Relaxed structures from a DFT study of the etch step (*N)(*O)2Si(NH2) + HF(g) + HF(g) → (*N)(*O)2SiF + HF(g) + NH3(g) (HF replacing NH2, with a second HF as the proton's relay) on amorphous Si2N2O with 1.7 NH2, 3.4 OH and 3.4 NH per nm²

They can include metastable forms, forms that only their symmetry keeps from distorting, and reference structures, such as a clean host or a free molecule. Many lattices were held, and may come from another functional. Learned potentials proposed many of the starting structures, and made any amorphous part.

A slab (2 F, 26 H, 38 N, 18 O and 35 Si atoms), relaxed in r2SCAN+rVV10 with the first 43 atoms held:
119
Lattice="10.922 0 0 0.0679 10.7905 0 0 0 27.5" pbc="T T F"
H 0.708 9.594 6
H 10.115 7.177 6.79
N 0.896 10.101 6.853
H 7.609 5.787 6.981
H 4.85 7.588 7.139
H 3.106 3.447 7.18
H 0.412 4.178 7.151
H 6.426 8.573 7.28
H 3.903 5.499 7.486
H 7.761 3.693 7.649
O 9.733 1.228 7.785
H 4.053 0.94 7.923
N 7.094 8.241 7.956
Si 10.594 10.637 7.956
N 2.712 3.195 8.079
Si 4.576 6.609 8.206
Si 7.427 6.565 8.23
Si 10.137 7.73 8.165
N 9.49 9.339 8.226
N 7.232 0.273 8.261
Si 1.631 9.395 8.302
H 3.095 9.39 8.338
N 7.762 3.069 8.437
Si 1.142 3.917 8.402
H 6.286 0.528 8.525
Si 8.35 1.501 8.583
N 0.922 7.84 8.628
Si 3.59 1.934 8.909
Si 7.85 9.495 8.861
N 6.018 6.035 9.082
N 8.939 6.819 9.06
N 0.775 10.541 9.269
N 3.588 7.161 9.469
O 0.424 2.97 9.571
N 1.164 5.246 9.554
Si 1.85 6.815 9.665
O 4.874 2.335 9.835
O 2.588 1.441 10.069
Si 8.107 3.356 10.133
N 8.503 1.684 10.305
N 9.365 4.446 10.44
Si 9.002 6.091 10.548
Si 0.161 4.258 10.594
Si 1.453 0.442 10.61
N 7.657 9.662 10.617
Si 6.162 5.467 10.728
N 6.688 3.829 10.955
Si 3.832 7.175 11.187
Si 7.775 0.539 11.263
Si 5.567 2.57 11.286
O 10.335 6.61 11.293
N 2.101 7.258 11.347
O 2.446 10.037 11.275
N 7.523 6.309 11.386
O 4.795 5.889 11.497
N 0.418 1.038 11.883
N 6.274 1.119 11.981
O 4.397 8.368 12.138
Si 1.802 8.781 12.071
N 0.133 9.11 12.089
O 4.582 3.385 12.27
N 0.412 4.024 12.321
Si 7.962 9.21 12.33
N 8.798 10.729 12.549
Si 10.425 7.639 12.559
Si 10.467 10.614 12.705
Si 0.809 2.417 12.86
Si 8.002 6.417 13.027
N 8.825 7.913 12.975
N 2.439 2.234 13.282
Si 5.926 0.16 13.444
N 6.636 9.325 13.427
Si 3.645 3.393 13.558
Si 10.743 5.076 13.714
N 0.369 6.74 13.706
N 2.314 8.673 13.717
Si 3.988 8.969 13.654
N 4.312 10.679 13.719
N 8.985 5.164 13.764
O 3.159 4.829 14.098
Si 3.243 1.124 14.348
O 10.896 2.151 14.261
N 6.853 6.447 14.272
O 10.733 10.482 14.331
O 6.59 0.986 14.723
Si 6.443 8.089 14.733
N 4.367 2.428 14.805
O 6.862 3.68 14.784
Si 1.38 7.673 14.782
Si 7.697 5.084 14.978
N 4.771 8.222 14.957
N 0.61 4.557 15.147
Si 5.995 2.4 15.22
Si 0.342 0.896 15.256
H 4.233 7.5 15.435
N 2.049 0.697 15.481
Si 2.235 5.015 15.467
H 0.303 3.692 15.565
H 10.787 9.089 15.56
N 2.359 6.676 15.79
O 0.528 8.48 15.914
O 7.364 8.353 16.04
H 2.32 10.757 16.157
H 2.821 3.222 16.645
N 7.996 5.264 16.636
H 7.163 9.12 16.613
O 10.667 1.025 16.722
O 2.812 4.181 16.744
H 2.175 6.908 16.763
H 8.179 6.219 16.929
H 9.72 1.107 16.993
N 6.154 2.429 17.025
H 8.624 4.624 17.106
H 7.147 2.073 17.312
H 6.02 3.375 17.386
H 5.502 1.8 17.493
F 8.316 1.332 17.628
H 7.509 0.253 17.685
F 6.819 10.381 17.676

A slab (2 F, 26 H, 38 N, 18 O and 35 Si atoms), relaxed in r2SCAN+rVV10 with the first 43 atoms held:
119
Lattice="10.922 0 0 0.0679 10.7905 0 0 0 27.5" pbc="T T F"
H 0.708 9.594 6
H 10.115 7.177 6.79
N 0.896 10.101 6.853
H 7.609 5.787 6.981
H 4.85 7.588 7.139
H 3.106 3.447 7.18
H 0.412 4.178 7.151
H 6.426 8.573 7.28
H 3.903 5.499 7.486
H 7.761 3.693 7.649
O 9.733 1.228 7.785
H 4.053 0.94 7.923
N 7.094 8.241 7.956
Si 10.594 10.637 7.956
N 2.712 3.195 8.079
Si 4.576 6.609 8.206
Si 7.427 6.565 8.23
Si 10.137 7.73 8.165
N 9.49 9.339 8.226
N 7.232 0.273 8.261
Si 1.631 9.395 8.302
H 3.095 9.39 8.338
N 7.762 3.069 8.437
Si 1.142 3.917 8.402
H 6.286 0.528 8.525
Si 8.35 1.501 8.583
N 0.922 7.84 8.628
Si 3.59 1.934 8.909
Si 7.85 9.495 8.861
N 6.018 6.035 9.082
N 8.939 6.819 9.06
N 0.775 10.541 9.269
N 3.588 7.161 9.469
O 0.424 2.97 9.571
N 1.164 5.246 9.554
Si 1.85 6.815 9.665
O 4.874 2.335 9.835
O 2.588 1.441 10.069
Si 8.107 3.356 10.133
N 8.503 1.684 10.305
N 9.365 4.446 10.44
Si 9.002 6.091 10.548
Si 0.161 4.258 10.594
Si 1.46 0.436 10.608
N 7.651 9.664 10.618
Si 6.159 5.463 10.724
N 6.684 3.829 10.955
Si 3.837 7.174 11.185
Si 7.76 0.546 11.264
Si 5.56 2.57 11.3
O 10.335 6.609 11.295
N 2.107 7.254 11.348
O 2.451 10.032 11.279
N 7.516 6.318 11.372
O 4.793 5.884 11.496
N 0.428 1.036 11.881
N 6.263 1.116 11.98
O 4.41 8.364 12.138
Si 1.809 8.775 12.076
N 0.139 9.108 12.083
O 4.587 3.382 12.307
N 0.436 4.014 12.311
Si 7.952 9.224 12.334
N 8.799 10.737 12.544
Si 10.418 7.645 12.557
Si 10.465 10.613 12.684
Si 0.832 2.407 12.862
Si 7.994 6.419 13.008
N 8.816 7.919 12.971
N 2.448 2.215 13.318
Si 5.927 0.212 13.494
N 6.642 9.348 13.454
Si 3.668 3.356 13.615
Si 10.746 5.082 13.659
N 9.006 5.169 13.682
N 0.377 6.742 13.693
N 2.331 8.654 13.724
Si 4.007 8.964 13.657
N 4.308 10.668 13.75
O 3.163 4.788 14.182
O 10.9 2.133 14.259
N 6.867 6.408 14.278
O 10.737 10.457 14.315
Si 3.258 1.115 14.402
O 6.55 1.065 14.731
Si 6.464 8.071 14.714
O 7.063 3.576 14.797
Si 1.393 7.652 14.776
N 4.37 2.399 14.864
Si 7.784 5.033 14.933
N 4.791 8.187 14.951
N 0.538 4.552 15.12
Si 0.333 0.871 15.238
Si 5.993 2.496 15.444
H 4.247 7.468 15.424
N 2.028 0.714 15.533
H 0.226 3.663 15.478
Si 2.151 4.972 15.487
H 10.822 9.089 15.505
N 2.329 6.631 15.818
O 0.53 8.468 15.9
H 5.036 4.832 16.03
O 7.408 8.329 16.017
H 2.225 0.002 16.232
H 7.539 9.23 16.345
N 5.4 4.089 16.626
N 8.164 5.31 16.571
O 10.545 0.973 16.678
H 2.501 3.133 16.688
H 9.636 0.652 16.791
O 2.587 4.09 16.797
H 8.388 6.277 16.789
H 2.095 6.875 16.777
F 6.416 1.912 16.946
H 7.357 0.698 16.962
H 8.813 4.685 17.032
F 8.004 0.008 17.116
H 6.206 4.481 17.119
H 4.649 3.879 17.276

A slab (2 F, 26 H, 38 N, 18 O and 35 Si atoms), relaxed in r2SCAN+rVV10 with the first 43 atoms held:
119
Lattice="10.922 0 0 0.0679 10.7905 0 0 0 27.5" pbc="T T F"
H 0.708 9.594 6
H 10.115 7.177 6.79
N 0.896 10.101 6.853
H 7.609 5.787 6.981
H 4.85 7.588 7.139
H 3.106 3.447 7.18
H 0.412 4.178 7.151
H 6.426 8.573 7.28
H 3.903 5.499 7.486
H 7.761 3.693 7.649
O 9.733 1.228 7.785
H 4.053 0.94 7.923
N 7.094 8.241 7.956
Si 10.594 10.637 7.956
N 2.712 3.195 8.079
Si 4.576 6.609 8.206
Si 7.427 6.565 8.23
Si 10.137 7.73 8.165
N 9.49 9.339 8.226
N 7.232 0.273 8.261
Si 1.631 9.395 8.302
H 3.095 9.39 8.338
N 7.762 3.069 8.437
Si 1.142 3.917 8.402
H 6.286 0.528 8.525
Si 8.35 1.501 8.583
N 0.922 7.84 8.628
Si 3.59 1.934 8.909
Si 7.85 9.495 8.861
N 6.018 6.035 9.082
N 8.939 6.819 9.06
N 0.775 10.541 9.269
N 3.588 7.161 9.469
O 0.424 2.97 9.571
N 1.164 5.246 9.554
Si 1.85 6.815 9.665
O 4.874 2.335 9.835
O 2.588 1.441 10.069
Si 8.107 3.356 10.133
N 8.503 1.684 10.305
N 9.365 4.446 10.44
Si 9.002 6.091 10.548
Si 0.161 4.258 10.594
Si 1.457 0.441 10.609
N 7.654 9.656 10.61
Si 6.162 5.466 10.729
N 6.687 3.828 10.956
Si 3.832 7.175 11.187
Si 7.768 0.535 11.252
Si 5.56 2.572 11.29
O 10.338 6.607 11.288
N 2.101 7.255 11.346
O 2.451 10.033 11.265
N 7.524 6.307 11.391
O 4.796 5.891 11.498
N 0.437 1.04 11.894
N 6.263 1.108 11.957
O 4.391 8.371 12.14
Si 1.803 8.781 12.063
N 0.132 9.108 12.073
O 4.594 3.38 12.3
N 0.418 4.018 12.325
Si 7.966 9.204 12.316
N 8.798 10.726 12.533
Si 10.427 7.637 12.552
Si 10.467 10.613 12.686
Si 0.834 2.419 12.879
Si 8.007 6.408 13.031
N 8.827 7.909 12.972
N 2.457 2.24 13.331
Si 5.918 0.158 13.419
N 6.631 9.32 13.402
Si 3.679 3.388 13.613
Si 10.755 5.072 13.722
N 0.369 6.74 13.699
N 2.306 8.682 13.712
Si 3.979 8.974 13.656
N 4.312 10.68 13.739
N 8.988 5.156 13.772
O 3.202 4.826 14.156
O 10.91 2.14 14.276
N 6.86 6.444 14.283
O 10.712 10.467 14.315
Si 3.254 1.129 14.404
O 6.64 0.975 14.666
Si 6.442 8.093 14.7
N 4.41 2.406 14.84
Si 1.375 7.675 14.772
O 6.879 3.674 14.904
Si 7.711 5.084 14.998
N 4.774 8.217 14.951
Si 0.344 0.865 15.242
N 0.622 4.565 15.155
Si 6.031 2.352 15.262
H 4.235 7.481 15.41
N 2.033 0.659 15.496
Si 2.245 5.018 15.511
H 10.775 9.089 15.497
H 0.341 3.686 15.563
N 2.361 6.702 15.781
O 0.494 8.479 15.89
O 7.391 8.406 15.992
H 2.309 10.752 16.203
H 7.45 9.309 16.329
N 8.052 5.336 16.642
O 10.551 0.949 16.684
H 2.161 6.934 16.75
H 9.634 0.659 16.786
O 2.706 4.162 16.787
F 6.259 2.133 16.861
H 8.424 6.252 16.872
H 7.257 0.857 17.151
H 3.623 4.324 17.154
H 8.545 4.617 17.156
F 7.88 0.163 17.299
H 5.979 4.978 17.529
N 5.117 4.677 17.988
H 5.345 3.825 18.491
H 4.902 5.382 18.687

A slab (2 F, 26 H, 38 N, 18 O and 35 Si atoms), relaxed in r2SCAN+rVV10 with the first 43 atoms held:
119
Lattice="10.922 0 0 0.0679 10.7905 0 0 0 27.5" pbc="T T F"
H 0.708 9.594 6
H 10.115 7.177 6.79
N 0.896 10.101 6.853
H 7.609 5.787 6.981
H 4.85 7.588 7.139
H 3.106 3.447 7.18
H 0.412 4.178 7.151
H 6.426 8.573 7.28
H 3.903 5.499 7.486
H 7.761 3.693 7.649
O 9.733 1.228 7.785
H 4.053 0.94 7.923
N 7.094 8.241 7.956
Si 10.594 10.637 7.956
N 2.712 3.195 8.079
Si 4.576 6.609 8.206
Si 7.427 6.565 8.23
Si 10.137 7.73 8.165
N 9.49 9.339 8.226
N 7.232 0.273 8.261
Si 1.631 9.395 8.302
H 3.095 9.39 8.338
N 7.762 3.069 8.437
Si 1.142 3.917 8.402
H 6.286 0.528 8.525
Si 8.35 1.501 8.583
N 0.922 7.84 8.628
Si 3.59 1.934 8.909
Si 7.85 9.495 8.861
N 6.018 6.035 9.082
N 8.939 6.819 9.06
N 0.775 10.541 9.269
N 3.588 7.161 9.469
O 0.424 2.97 9.571
N 1.164 5.246 9.554
Si 1.85 6.815 9.665
O 4.874 2.335 9.835
O 2.588 1.441 10.069
Si 8.107 3.356 10.133
N 8.503 1.684 10.305
N 9.365 4.446 10.44
Si 9.002 6.091 10.548
Si 0.161 4.258 10.594
Si 1.457 0.441 10.609
N 7.654 9.655 10.609
Si 6.162 5.466 10.729
N 6.687 3.828 10.956
Si 3.831 7.175 11.188
Si 7.768 0.535 11.251
Si 5.56 2.572 11.29
O 10.337 6.607 11.288
N 2.101 7.255 11.346
O 2.451 10.032 11.265
N 7.524 6.306 11.39
O 4.795 5.89 11.497
N 0.438 1.04 11.894
N 6.262 1.107 11.955
O 4.39 8.37 12.141
Si 1.802 8.781 12.064
N 0.132 9.108 12.075
O 4.595 3.379 12.302
N 0.417 4.018 12.326
Si 7.966 9.204 12.315
N 8.798 10.725 12.532
Si 10.426 7.637 12.553
Si 10.466 10.614 12.687
Si 0.836 2.419 12.879
Si 8.006 6.406 13.031
N 8.825 7.908 12.973
N 2.459 2.242 13.332
Si 5.918 0.159 13.417
N 6.631 9.321 13.401
Si 3.68 3.389 13.615
Si 10.753 5.072 13.723
N 0.368 6.739 13.7
N 2.306 8.681 13.712
Si 3.979 8.974 13.657
N 4.313 10.681 13.738
N 8.986 5.156 13.775
O 3.2 4.826 14.157
O 10.912 2.14 14.277
N 6.855 6.443 14.278
O 10.711 10.468 14.316
Si 3.255 1.13 14.404
O 6.643 0.978 14.661
Si 6.441 8.092 14.697
N 4.412 2.406 14.841
Si 1.374 7.675 14.773
O 6.879 3.676 14.915
Si 7.708 5.09 15.002
N 4.774 8.218 14.953
Si 0.345 0.865 15.243
N 0.619 4.565 15.156
Si 6.033 2.351 15.264
H 4.236 7.483 15.413
N 2.033 0.657 15.495
Si 2.243 5.017 15.512
H 10.774 9.091 15.495
H 0.343 3.682 15.559
N 2.358 6.702 15.782
O 0.493 8.482 15.889
O 7.396 8.398 15.987
H 2.309 10.745 16.197
H 7.463 9.301 16.324
N 8.042 5.371 16.643
O 10.553 0.948 16.685
H 9.638 0.656 16.789
O 2.703 4.158 16.787
H 2.156 6.932 16.751
F 6.263 2.118 16.86
H 8.343 6.317 16.855
H 7.262 0.836 17.129
H 3.623 4.309 17.153
H 8.601 4.701 17.156
F 7.884 0.139 17.274
H 5.978 4.946 17.558
N 5.114 4.625 17.999
H 5.34 3.751 18.464
H 4.891 5.296 18.726

A slab (2 F, 26 H, 38 N, 18 O and 35 Si atoms), relaxed in r2SCAN+rVV10 with the first 43 atoms held:
119
Lattice="10.922 0 0 0.0679 10.7905 0 0 0 27.5" pbc="T T F"
H 0.708 9.594 6
H 10.115 7.177 6.79
N 0.896 10.101 6.853
H 7.609 5.787 6.981
H 4.85 7.588 7.139
H 3.106 3.447 7.18
H 0.412 4.178 7.151
H 6.426 8.573 7.28
H 3.903 5.499 7.486
H 7.761 3.693 7.649
O 9.733 1.228 7.785
H 4.053 0.94 7.923
N 7.094 8.241 7.956
Si 10.594 10.637 7.956
N 2.712 3.195 8.079
Si 4.576 6.609 8.206
Si 7.427 6.565 8.23
Si 10.137 7.73 8.165
N 9.49 9.339 8.226
N 7.232 0.273 8.261
Si 1.631 9.395 8.302
H 3.095 9.39 8.338
N 7.762 3.069 8.437
Si 1.142 3.917 8.402
H 6.286 0.528 8.525
Si 8.35 1.501 8.583
N 0.922 7.84 8.628
Si 3.59 1.934 8.909
Si 7.85 9.495 8.861
N 6.018 6.035 9.082
N 8.939 6.819 9.06
N 0.775 10.541 9.269
N 3.588 7.161 9.469
O 0.424 2.97 9.571
N 1.164 5.246 9.554
Si 1.85 6.815 9.665
O 4.874 2.335 9.835
O 2.588 1.441 10.069
Si 8.107 3.356 10.133
N 8.503 1.684 10.305
N 9.365 4.446 10.44
Si 9.002 6.091 10.548
Si 0.161 4.258 10.594
Si 1.456 0.439 10.609
N 7.654 9.654 10.613
Si 6.162 5.466 10.729
N 6.687 3.828 10.955
Si 3.834 7.176 11.185
Si 7.768 0.534 11.253
Si 5.561 2.571 11.291
O 10.341 6.613 11.282
N 2.102 7.259 11.346
O 2.451 10.035 11.269
N 7.523 6.307 11.392
O 4.796 5.891 11.498
N 0.432 1.036 11.892
N 6.267 1.109 11.964
O 4.399 8.373 12.13
Si 1.808 8.783 12.07
N 0.138 9.112 12.1
O 4.592 3.387 12.292
N 0.43 4.022 12.318
Si 7.968 9.203 12.323
N 8.798 10.726 12.534
Si 10.43 7.635 12.553
Si 10.463 10.617 12.702
Si 0.839 2.42 12.859
Si 8.009 6.404 13.034
N 8.831 7.906 12.972
N 2.459 2.233 13.307
Si 5.938 0.168 13.441
N 6.646 9.324 13.425
Si 3.676 3.382 13.603
N 8.996 5.143 13.744
Si 10.758 5.068 13.71
N 0.375 6.734 13.697
N 2.319 8.676 13.715
Si 3.995 8.964 13.651
N 4.329 10.669 13.74
O 3.187 4.812 14.161
O 10.912 2.161 14.256
N 6.897 6.447 14.313
O 10.69 10.494 14.344
Si 3.261 1.119 14.373
O 6.645 1.008 14.677
Si 6.452 8.097 14.718
N 4.399 2.397 14.821
Si 1.383 7.668 14.771
N 4.778 8.188 14.936
O 6.821 3.729 14.973
Si 7.759 5.074 15.013
Si 0.356 0.9 15.226
N 0.61 4.565 15.16
Si 6.015 2.365 15.295
H 4.24 7.445 15.383
N 2.04 0.639 15.463
Si 2.239 5.007 15.514
H 10.784 9.1 15.494
H 0.27 3.72 15.592
N 2.36 6.686 15.781
O 0.498 8.478 15.881
O 7.338 8.565 16.012
H 2.302 10.669 16.107
N 8.303 5.296 16.603
H 7.6 7.857 16.61
O 10.651 1.093 16.709
H 9.13 5.876 16.704
O 2.811 4.205 16.792
H 2.21 6.933 16.755
H 9.751 1.515 16.88
N 6.233 2.141 17.05
H 8.441 4.442 17.141
H 7.452 2.239 17.247
H 2.274 3.527 17.244
F 8.619 2.409 17.321
H 5.93 1.223 17.365
H 0.691 1.855 17.632
H 5.738 2.837 17.605
F 1.311 2.416 18.133

A slab (2 F, 26 H, 38 N, 18 O and 35 Si atoms), relaxed in r2SCAN+rVV10 with the first 43 atoms held:
119
Lattice="10.922 0 0 0.0679 10.7905 0 0 0 27.5" pbc="T T F"
H 0.708 9.594 6
H 10.115 7.177 6.79
N 0.896 10.101 6.853
H 7.609 5.787 6.981
H 4.85 7.588 7.139
H 3.106 3.447 7.18
H 0.412 4.178 7.151
H 6.426 8.573 7.28
H 3.903 5.499 7.486
H 7.761 3.693 7.649
O 9.733 1.228 7.785
H 4.053 0.94 7.923
N 7.094 8.241 7.956
Si 10.594 10.637 7.956
N 2.712 3.195 8.079
Si 4.576 6.609 8.206
Si 7.427 6.565 8.23
Si 10.137 7.73 8.165
N 9.49 9.339 8.226
N 7.232 0.273 8.261
Si 1.631 9.395 8.302
H 3.095 9.39 8.338
N 7.762 3.069 8.437
Si 1.142 3.917 8.402
H 6.286 0.528 8.525
Si 8.35 1.501 8.583
N 0.922 7.84 8.628
Si 3.59 1.934 8.909
Si 7.85 9.495 8.861
N 6.018 6.035 9.082
N 8.939 6.819 9.06
N 0.775 10.541 9.269
N 3.588 7.161 9.469
O 0.424 2.97 9.571
N 1.164 5.246 9.554
Si 1.85 6.815 9.665
O 4.874 2.335 9.835
O 2.588 1.441 10.069
Si 8.107 3.356 10.133
N 8.503 1.684 10.305
N 9.365 4.446 10.44
Si 9.002 6.091 10.548
Si 0.161 4.258 10.594
Si 1.459 0.439 10.61
N 7.657 9.65 10.606
Si 6.164 5.465 10.73
N 6.686 3.826 10.954
Si 7.769 0.529 11.242
Si 3.831 7.167 11.189
Si 5.57 2.562 11.284
O 10.339 6.605 11.288
N 2.102 7.251 11.348
O 2.455 10.031 11.267
N 7.524 6.305 11.396
O 4.79 5.876 11.496
N 0.438 1.04 11.893
N 6.257 1.09 11.929
O 4.391 8.359 12.147
Si 1.806 8.778 12.065
N 0.136 9.106 12.057
O 4.618 3.341 12.328
N 0.416 4.019 12.326
Si 7.963 9.205 12.314
Si 10.427 7.64 12.547
N 8.799 10.726 12.526
Si 10.465 10.608 12.671
Si 0.824 2.421 12.884
Si 8.005 6.414 13.043
N 8.828 7.915 12.969
N 2.45 2.233 13.339
Si 5.905 0.163 13.398
N 6.624 9.331 13.392
Si 3.675 3.374 13.613
Si 10.743 5.075 13.722
N 0.366 6.746 13.699
N 2.307 8.677 13.718
Si 3.982 8.969 13.661
N 4.299 10.685 13.732
N 8.983 5.16 13.778
O 3.19 4.825 14.11
O 10.895 2.128 14.275
N 6.868 6.471 14.303
O 10.712 10.439 14.3
Si 3.236 1.118 14.409
O 6.597 1.01 14.623
Si 6.457 8.125 14.717
O 6.844 3.698 14.843
Si 1.375 7.668 14.78
N 4.365 2.42 14.911
Si 7.7 5.094 15.014
N 4.783 8.238 14.965
N 0.642 4.552 15.127
Si 0.322 0.844 15.215
Si 6.034 2.372 15.289
H 4.26 7.494 15.428
N 2.01 0.654 15.512
Si 2.256 5.018 15.472
H 10.729 9.021 15.545
H 0.204 3.91 15.773
N 2.37 6.688 15.781
O 0.515 8.477 15.913
O 7.412 8.475 15.989
H 2.268 10.684 16.158
H 7.506 9.39 16.301
H 3.337 3.384 16.45
O 10.465 0.909 16.647
H 9.537 0.562 16.727
O 2.839 4.17 16.729
N 8.057 5.295 16.652
H 2.219 6.924 16.757
H 8.232 6.252 16.939
N 6.408 2.148 17.006
F 7.994 0.263 17.079
H 7.321 1.121 17.063
H 8.724 4.665 17.087
H 10.249 2.298 17.217
H 6.78 2.994 17.438
F 10.047 3.222 17.444
H 5.628 1.838 17.578

A slab (2 F, 26 H, 38 N, 18 O and 35 Si atoms), relaxed in r2SCAN+rVV10 with the first 43 atoms held:
119
Lattice="10.922 0 0 0.0679 10.7905 0 0 0 27.5" pbc="T T F"
H 0.708 9.594 6
H 10.115 7.177 6.79
N 0.896 10.101 6.853
H 7.609 5.787 6.981
H 4.85 7.588 7.139
H 3.106 3.447 7.18
H 0.412 4.178 7.151
H 6.426 8.573 7.28
H 3.903 5.499 7.486
H 7.761 3.693 7.649
O 9.733 1.228 7.785
H 4.053 0.94 7.923
N 7.094 8.241 7.956
Si 10.594 10.637 7.956
N 2.712 3.195 8.079
Si 4.576 6.609 8.206
Si 7.427 6.565 8.23
Si 10.137 7.73 8.165
N 9.49 9.339 8.226
N 7.232 0.273 8.261
Si 1.631 9.395 8.302
H 3.095 9.39 8.338
N 7.762 3.069 8.437
Si 1.142 3.917 8.402
H 6.286 0.528 8.525
Si 8.35 1.501 8.583
N 0.922 7.84 8.628
Si 3.59 1.934 8.909
Si 7.85 9.495 8.861
N 6.018 6.035 9.082
N 8.939 6.819 9.06
N 0.775 10.541 9.269
N 3.588 7.161 9.469
O 0.424 2.97 9.571
N 1.164 5.246 9.554
Si 1.85 6.815 9.665
O 4.874 2.335 9.835
O 2.588 1.441 10.069
Si 8.107 3.356 10.133
N 8.503 1.684 10.305
N 9.365 4.446 10.44
Si 9.002 6.091 10.548
Si 0.161 4.258 10.594
Si 1.456 0.44 10.609
N 7.659 9.651 10.61
Si 6.161 5.465 10.729
N 6.687 3.827 10.953
Si 7.775 0.529 11.249
Si 3.83 7.172 11.188
Si 5.574 2.56 11.284
O 10.336 6.607 11.293
N 2.1 7.254 11.347
O 2.449 10.032 11.268
N 7.521 6.306 11.391
O 4.79 5.881 11.496
N 0.432 1.04 11.888
N 6.265 1.094 11.944
O 4.39 8.369 12.138
Si 1.8 8.78 12.067
N 0.131 9.109 12.076
O 4.627 3.352 12.325
N 0.422 4.023 12.322
Si 7.962 9.206 12.324
N 8.799 10.726 12.535
Si 10.422 7.641 12.555
Si 10.467 10.615 12.696
Si 0.829 2.419 12.867
Si 8 6.412 13.034
N 8.823 7.911 12.974
N 2.456 2.236 13.315
Si 5.918 0.157 13.414
N 6.628 9.324 13.411
Si 3.669 3.382 13.598
Si 10.747 5.078 13.715
N 0.362 6.747 13.709
N 2.305 8.68 13.716
Si 3.979 8.973 13.655
N 4.308 10.686 13.731
N 8.985 5.153 13.76
O 3.185 4.83 14.105
O 10.91 2.157 14.262
N 6.868 6.455 14.298
O 10.721 10.473 14.32
Si 3.232 1.116 14.392
O 6.608 1.014 14.646
Si 6.439 8.102 14.731
Si 1.367 7.685 14.784
N 4.36 2.429 14.897
O 6.847 3.702 14.855
N 4.765 8.218 14.948
Si 7.721 5.093 15
N 0.617 4.57 15.151
Si 0.307 0.89 15.251
Si 6.019 2.381 15.255
H 4.229 7.495 15.425
N 2.015 0.67 15.492
H 0.356 3.672 15.531
Si 2.247 5.029 15.466
H 10.708 9.028 15.588
N 2.353 6.692 15.785
O 0.514 8.488 15.921
O 7.344 8.414 16.038
H 2.282 10.733 16.173
H 3.288 3.352 16.401
H 7.181 9.248 16.529
O 10.464 1.135 16.627
N 8.129 5.281 16.639
O 2.833 4.153 16.706
H 2.191 6.924 16.761
H 8.157 6.255 16.934
N 6.285 2.193 17.04
H 8.971 4.821 16.966
H 10.048 0.445 17.197
H 6.636 1.139 17.264
H 6.982 2.862 17.375
F 7.059 10.652 17.496
H 5.444 2.358 17.59
H 8.335 10.416 17.891
F 9.297 10.245 18.112

A slab (1 F, 22 H, 37 N, 18 O and 35 Si atoms), relaxed in r2SCAN+rVV10 with the first 43 atoms held:
113
Lattice="10.922 0 0 0.0679 10.7905 0 0 0 27.5" pbc="T T F"
H 0.708 9.594 6
H 10.115 7.177 6.79
N 0.896 10.101 6.853
H 7.609 5.787 6.981
H 4.85 7.588 7.139
H 3.106 3.447 7.18
H 0.412 4.178 7.151
H 6.426 8.573 7.28
H 3.903 5.499 7.486
H 7.761 3.693 7.649
O 9.733 1.228 7.785
H 4.053 0.94 7.923
N 7.094 8.241 7.956
Si 10.594 10.637 7.956
N 2.712 3.195 8.079
Si 4.576 6.609 8.206
Si 7.427 6.565 8.23
Si 10.137 7.73 8.165
N 9.49 9.339 8.226
N 7.232 0.273 8.261
Si 1.631 9.395 8.302
H 3.095 9.39 8.338
N 7.762 3.069 8.437
Si 1.142 3.917 8.402
H 6.286 0.528 8.525
Si 8.35 1.501 8.583
N 0.922 7.84 8.628
Si 3.59 1.934 8.909
Si 7.85 9.495 8.861
N 6.018 6.035 9.082
N 8.939 6.819 9.06
N 0.775 10.541 9.269
N 3.588 7.161 9.469
O 0.424 2.97 9.571
N 1.164 5.246 9.554
Si 1.85 6.815 9.665
O 4.874 2.335 9.835
O 2.588 1.441 10.069
Si 8.107 3.356 10.133
N 8.503 1.684 10.305
N 9.365 4.446 10.44
Si 9.002 6.091 10.548
Si 0.161 4.258 10.594
Si 1.456 0.441 10.608
N 7.654 9.657 10.611
Si 6.163 5.466 10.73
N 6.687 3.827 10.955
Si 3.832 7.174 11.187
Si 7.769 0.535 11.254
Si 5.567 2.566 11.288
O 10.337 6.608 11.288
N 2.102 7.256 11.347
O 2.451 10.035 11.269
N 7.524 6.307 11.393
O 4.794 5.887 11.498
N 0.429 1.041 11.885
N 6.266 1.107 11.965
O 4.391 8.371 12.138
Si 1.803 8.781 12.065
N 0.133 9.109 12.071
O 4.599 3.359 12.304
N 0.421 4.022 12.32
Si 7.961 9.207 12.32
N 8.796 10.728 12.537
Si 10.426 7.64 12.551
Si 10.465 10.613 12.682
Si 0.824 2.421 12.867
Si 8.008 6.413 13.036
N 8.827 7.915 12.972
N 2.446 2.229 13.321
Si 5.919 0.167 13.436
N 6.628 9.327 13.408
Si 3.667 3.375 13.597
Si 10.752 5.073 13.717
N 0.368 6.742 13.699
N 2.306 8.68 13.715
Si 3.98 8.974 13.655
N 4.307 10.683 13.742
N 8.991 5.16 13.765
O 3.189 4.824 14.109
O 10.892 2.148 14.258
N 6.876 6.448 14.296
O 10.716 10.47 14.312
Si 3.236 1.121 14.401
O 6.602 0.994 14.696
Si 6.439 8.085 14.702
O 6.794 3.702 14.832
Si 1.376 7.671 14.777
N 4.359 2.418 14.877
N 4.77 8.212 14.948
Si 7.72 5.046 14.989
N 0.633 4.561 15.138
Si 0.333 0.882 15.226
Si 6.001 2.376 15.303
H 4.234 7.475 15.406
N 2.016 0.669 15.506
Si 2.256 5.015 15.472
H 10.78 9.086 15.52
H 0.28 3.762 15.64
N 2.363 6.685 15.777
O 0.51 8.481 15.901
O 7.368 8.448 16.001
H 2.282 10.735 16.19
H 7.242 9.331 16.361
H 3.341 3.39 16.513
N 8.257 5.097 16.579
H 9.571 1.003 16.682
O 10.532 0.982 16.67
O 2.819 4.174 16.739
H 2.223 6.925 16.755
F 6.191 2.283 16.881
H 8.774 5.894 16.919
H 7.775 4.606 17.315
